* W substitutional at the Se site of freestanding single-layer 2H-WSe₂: rev-vdW-DF2 (remark: such values missed their lab check) (+/2+) defect level above the top of the valence band -0.43 eV, (+/2+) defect level below the bottom of the conduction band 2.03 eV, vacuum-referenced (+2/+1) charge transition level -5.74 eV, (0/+) defect level above the top of the valence band 0.48 eV, (0/+) defect level below the bottom of the conduction band 1.12 eV, vacuum-referenced (+1/0) charge transition level -4.83 eV
* substitutional Y on the W site next to S vacancy in freestanding 2H-WS₂ monolayer: rev-vdW-DF2 (remark: such values missed their lab check) (0/+) defect level above the top of the valence band -0.09 eV, (0/+) defect level below the bottom of the conduction band 1.96 eV, vacuum-referenced (+1/0) charge transition level -6.02 eV, (-/0) defect level above the top of the valence band 0.75 eV, (-/0) defect level below the bottom of the conduction band 1.11 eV, vacuum-referenced (0/-1) charge transition level -5.17 eV
* wurtzite cadmium sulfide (P6₃mc), W-for-Cd substitution: hybrid DFT (HSE06) (remark: spin-orbit coupling matters here, and is left out; less sure for a partly filled d or f shell) (+/2+) defect level above the top of the valence band 1.78 eV, (+/2+) defect level below the bottom of the conduction band 0.45 eV
* HfO2 (Pca21), C on O's site, on the 4a site with 4 Hf + 3 O neighbours at a mean 2.33 Å: DD-RSH-CAM (3+/4+) defect level above the top of the valence band 3.61 eV, (3+/4+) defect level below the bottom of the conduction band 3.50 eV, (2-/-) defect level above the top of the valence band 3.81 eV, (2-/-) defect level below the bottom of the conduction band 3.30 eV
* single Sn atom inserted into an amorphous SiN:H network with 20 at.% H, ensemble mean over amorphous models, lowest-energy site in each: PBEsol on r2SCAN geometries (remark: not checked against measurements; the glass is a bond-switching model; the guest binds to a flaw of the glass in some cells) (0/2+) defect level above the top of the valence band 1.39 eV
* zinc-blende GeSi (F-43m), Au on Ge's site: DD-RSH-CAM (remark: spin-orbit coupling matters here, and is left out; less sure for a partly filled d or f shell) (0/+) defect level above the top of the valence band 0.19 eV, (0/+) defect level below the bottom of the conduction band 0.82 eV, (-/0) defect level above the top of the valence band 0.50 eV, (-/0) defect level below the bottom of the conduction band 0.51 eV
* interstitial Te inside the layer in free-standing monolayer GaTe: r2SCAN+rVV10 + spin-orbit coupling (remark: the same atoms are lower as another defect; one charge is never the lowest in HSE06 (negative U); such values missed their lab check) (-/0) defect level above the top of the valence band 2.05 eV, (-/0) defect level below the bottom of the conduction band -0.33 eV, vacuum-referenced (0/-1) charge transition level -3.36 eV, (2-/-) defect level above the top of the valence band 1.79 eV, (2-/-) defect level below the bottom of the conduction band -0.08 eV, vacuum-referenced (-1/-2) charge transition level -3.62 eV
* interstitial Na in organosilicate glass (SiCOH) where methyl groups number one-third of the Si atoms, ensemble mean over amorphous models, lowest-energy site in each: DFT (r2SCAN) (remark: not checked against measurements; the glass is a bond-switching model) (0/+) defect level above the top of the valence band 5.46 eV
* baddeleyite (zirconia), Mo-for-Zr substitution, total magnetization (μB): 0 for q = +2, 1 for q = +1: DFT (r2SCAN) (remark: this method missed its lab check) (+/2+) defect level above the top of the valence band 1.60 eV, (+/2+) defect level below the bottom of the conduction band 2.55 eV
* added Sr atom in a-Al₂O₃, ensemble mean over amorphous models, lowest-energy site in each: PBEsol on r2SCAN geometries (remark: not checked against measurements; a learned potential made the glass; charge or spin leaves the guest in some cells; this method may prefer other sites; a charge between them is left out, as it didn't stay on the guest) (0/2+) defect level above the top of the valence band 3.36 eV
* alpha-quartz silica, O monovacancy paired with an As-for-Si substitution, total magnetization (μB): 1 for q = 0, 0 for q = -1: HISS (remark: this method missed its lab check) (-/0) defect level above the top of the valence band 6.20 eV, (-/0) defect level below the bottom of the conduction band 2.78 eV
* cubic calcium fluoride, Ru interstitial: hybrid DFT (HSE06) (remark: a lower state may be missing; less sure for a partly filled d or f shell; the carriers may be the host's own; a charge may not be stable; the host's gap may be too narrow; this method missed its lab check) (3+/4+) defect level above the top of the valence band 1.23 eV, (3+/4+) defect level below the bottom of the conduction band 8.22 eV